Calculated properties

When an O atom (bonded to 1 In and 2 Ga at 1.85 to 2.16 Å) in low-density non-crystalline InGaZnO4 (mass density 4.75 g/cm³) (quenched structure 3, no defects) is calculated with HSE06 on r²SCAN geometries (remark: such values missed their lab check; a learned potential made the glass), the nuclear quadrupole coupling constant C_Q of ¹⁷O is 5.16 MHz.